- K2PtAs2 in #63: r2SCAN meta-GGA bulk modulus 23 GPa
- ErYO2(SeO4) in #14: r2SCAN+rVV10 volume 12.7 Å³/atom
- iridium monoboride in #187, (21-30)-oriented surface: r2SCAN meta-GGA surface energy 2.17 J/m2
- InRhTiO5 in Cc: r2SCAN meta-GGA volume 11.5 Å³/atom
- AlMo2N5 in P3m1: r2SCAN meta-GGA volume 9.7 Å³/atom
- MnCoSn4 in #124: r2SCAN meta-GGA formation energy 0.06 eV/atom
- MnZn2 in #191: r2SCAN meta-GGA density 7.17 g/cm³, cohesive energy 2.17 eV/atom, states at Fermi level 0.303 per eV per atom
- Zn2GeO3 in Fm-3c: r2SCAN meta-GGA magnetic moment 0.00 μB/atom
- Na2HfS3 in #12: r2SCAN meta-GGA bulk modulus 48 GPa
- Cu3FeGa4O9 in #187: r2SCAN+U gain of the lowest order found, collinear or not, over the try's own 24.7 meV per magnetic atom, gain of a non-collinear order with the crystal held 30.7 meV per magnetic atom, angle between the nearest spins that lie on no one line 120 °, gain of a non-collinear order over the lowest collinear one 24.7 meV per magnetic atom, gain of a non-coplanar order over the lowest flat or collinear one 0.0 meV per magnetic atom, lead of the lowest order, collinear or not, over parallel spins 432 meV per magnetic atom
- Hf2Mn3Co in #194: r2SCAN meta-GGA volume 15.4 Å³/atom
- CrMnAsF in P42/nmc: r2SCAN+rVV10 formation energy -1.23 eV/atom
- Sn2Sb in #166: r2SCAN+rVV10 formation energy 0.02 eV/atom
- HfWO4 in P21/c: r2SCAN meta-GGA formation energy -2.92 eV/atom
- cesium sulfide in #225: diffusion Monte Carlo on cohesion (with LDA's fixed nodes, against r2SCAN) correction by diffusion Monte Carlo to the cohesive energy 0.07 eV per atom
- Ca3Ru in #62: r2SCAN meta-GGA volume 28.7 Å³/atom
- Cu2FeF6 in #2: r2SCAN+U volume 11.7 Å³/atom
- Ni3VO5 in #2: r2SCAN+U (remark: the magnetic order is undecided) magnetic moment 0.22 μB/atom
- Mn2CoRu5 in #25: r2SCAN meta-GGA magnetisation with spins free to turn 0.09 T, lead of the lowest order, collinear or not, over parallel spins 250 meV per magnetic atom
- FeCoAs in #216: r2SCAN meta-GGA largest atomic moment 3.05 μB, magnetisation 1.13 T, size of the spin polarisation at Fermi level 100 %, lead of parallel spins over the best other order 125 meV per magnetic atom
- LaCr3As3 in #11: r2SCAN+rVV10 density 6.38 g/cm³, energy above competing phases 75 meV/atom, cohesive energy 4.21 eV/atom, states at Fermi level 0.31 per eV per atom
- MnFe2CoBe8 in #115: r2SCAN meta-GGA largest atomic moment 2.71 μB, magnetisation 0.94 T, size of the spin polarisation at Fermi level 28 %, lead of parallel spins over the best other order 63 meV per magnetic atom
- InSn3Sb in C2/m: r2SCAN+rVV10 bulk modulus 44 GPa
- Bi2PdHfSe6 in #4: r2SCAN+rVV10 formation energy -0.68 eV/atom
- Ir2OS3 in Cm: r2SCAN+rVV10 formation energy -0.56 eV/atom
- AcAgPo2 in #166: r2SCAN+rVV10 formation energy -0.86 eV/atom
- Co2Mn3SiO10(OH)2 in #6, (010)-oriented surface: r2SCAN+rVV10 surface energy 2.40 J/m2
- magnesium aluminate in #121: r2SCAN meta-GGA density 2.83 g/cm³, cohesive energy 5.96 eV/atom [lab value: MgAl2O4 (Fd-3m): density = 3.58 g/cm³ (293 K), cohesive energy = 6.101 eV per atom]
- Mn2Au2Te in #11: r2SCAN+rVV10 density 10.75 g/cm³, energy above competing phases 78 meV/atom, cohesive energy 3.74 eV/atom, states at Fermi level 0.33 per eV per atom
- Ag6Au2Te3S in #44: r2SCAN+rVV10 magnetic moment 0.00 μB/atom
- LaTi4Pd2 in Pmmn: r2SCAN meta-GGA (remark: the magnetic order is undecided) largest atomic moment 0.19 μB, magnetisation 0.02 T, size of the spin polarisation at Fermi level 3 %, lead of parallel spins over the best other order 0.0 meV per magnetic atom
- La2PtGe2 in #12: r2SCAN meta-GGA density 8.31 g/cm³, energy above competing phases 6 meV/atom, cohesive energy 5.36 eV/atom, states at Fermi level 0.38 per eV per atom